Formula; Symmetry; Case; Theory; Remark; Result; measured
K2TeBr4; I4/mmm; constrained to the K2TeI4 lattice; PBEsol; -; "mean electronic relative permittivity 3.040; long-wavelength refractive index (mean over directions) 1.744; birefringence (extraordinary less ordinary index) -0.319"; -
Ba4AsTe2I; I4/mmm; -; PBEsol; doubtful; "mean electronic relative permittivity 7.130; long-wavelength refractive index (mean over directions) 2.670"; -
CsKO2; C2/c; -; PBEsol; -; "mean electronic relative permittivity 3.063; long-wavelength refractive index (mean over directions) 1.750"; -
KGeTaO5; C2/c; -; r2SCAN+D3(BJ)-ATM; -; "mean electronic relative permittivity 3.759; long-wavelength refractive index (mean over directions) 1.939"; -
CaHgCl2; R-3m; -; LDA; -; "mean electronic relative permittivity 3.264; long-wavelength refractive index (mean over directions) 1.807; birefringence (extraordinary less ordinary index) -0.137"; -
Cs2SrCdCl6; Fm-3m; -; r2SCAN; -; "mean electronic relative permittivity 2.728; long-wavelength refractive index (mean over directions) 1.652; birefringence (extraordinary less ordinary index) 0.000"; -
Ag2HgBr2I2; P1; ε_biax = -0.75% in the (010) plane; PBEsol; doubtful; "mean electronic relative permittivity 5.542; long-wavelength refractive index (mean over directions) 2.354"; -
B2CO; I-42d; -; AM05; -; "mean electronic relative permittivity 5.124; long-wavelength refractive index (mean over directions) 2.264; birefringence (extraordinary less ordinary index) 0.013"; -
8H-zinc(II) sulfide; P63mc; ε_biax = +1.6% in the (11-20) plane; r2SCAN+D4; -; "mean electronic relative permittivity 5.426; long-wavelength refractive index (mean over directions) 2.329"; "unstrained ZnS (phase not stated): electronic permittivity = 5.2; unstrained ZnS (sphalerite, F-43m): refractive index = 2.37 (at 589 nm)"
Fr2ScInI6; Fm-3m; -; r2SCAN+D3(BJ)-ATM; -; "mean electronic relative permittivity 4.542; long-wavelength refractive index (mean over directions) 2.131; birefringence (extraordinary less ordinary index) 0.000"; -
CsRb4AgO2Te; P4/mmm; -; r2SCAN; -; "mean electronic relative permittivity 3.295; long-wavelength refractive index (mean over directions) 1.815"; -
Ba3Br2Cl4; Amm2; -; LDA; -; "mean electronic relative permittivity 3.443; long-wavelength refractive index (mean over directions) 1.856"; -
CaMg5P4; P-3m1; +2.4% biaxial strain in the (0001) plane, other dimensions held; r2SCAN+D3(BJ)-ATM; -; "mean electronic relative permittivity 7.478; long-wavelength refractive index (mean over directions) 2.735; birefringence (extraordinary less ordinary index) 0.058"; -
LiTiRhPb; F-43m; at 10 gigapascals; HLE16; doubtful; "mean electronic relative permittivity 26.98; long-wavelength refractive index (mean over directions) 5.194"; -
Cs3RbPd2Te4; C2; at 2 GPa; PBEsol; doubtful; "mean electronic relative permittivity 7.859; long-wavelength refractive index (mean over directions) 2.803"; -
Mg4Cd2TeSe5; P1; -; PBEsol; -; "mean electronic relative permittivity 5.644; long-wavelength refractive index (mean over directions) 2.376"; -
La4S2TeSeH4; C2/m; -; r2SCAN+D3(BJ); -; "mean electronic relative permittivity 7.321; long-wavelength refractive index (mean over directions) 2.706"; -
Ca3PbO5; P-43m; -; r2SCAN; doubtful; "mean electronic relative permittivity 5.533; long-wavelength refractive index (mean over directions) 2.352"; -
LaBiAl2O6; I4mm; -; r2SCAN; -; "mean electronic relative permittivity 5.050; long-wavelength refractive index (mean over directions) 2.247; birefringence (extraordinary less ordinary index) -0.103"; -
PbLaAuSeTe2; Cmcm; -; PBEsol; doubtful; "mean electronic relative permittivity 17.56; long-wavelength refractive index (mean over directions) 4.190"; -
ordered Mg0.25Cd0.75F2; Immm; -; r2SCAN; -; "mean electronic relative permittivity 2.315; long-wavelength refractive index (mean over directions) 1.521"; -
RbAgSb2S4; C2; -; PBEsol; doubtful; "mean electronic relative permittivity 7.014; long-wavelength refractive index (mean over directions) 2.648"; -
Rb2NaRhI4Br2; C2/m; at 1 gigapascals; r2SCAN; -; "mean electronic relative permittivity 4.134; long-wavelength refractive index (mean over directions) 2.033"; -
Sr2ScIn3O8; Cm; -; PBEsol; -; "mean electronic relative permittivity 4.714; long-wavelength refractive index (mean over directions) 2.171"; -